DFT results

GdPdSn (space group P-62m)
functional: DFT-PBEsol
cell parameter a: 7.460 Å
cell length c: 4.007 Å
ρ_calc: 9.864 g cm⁻³
mean distance to the closest neighbouring atom: 2.862 Å
average distance from Sn to its 4 nearest neighbors: 2.794 Å

Hf3Cu2Al7 (space group C2/m), Mn substituting for Cu, 1 in 6
functional: BEEF-vdW
remark: doubtful: it includes the strain energy of another functional's geometry
substitutional energy: -0.16 eV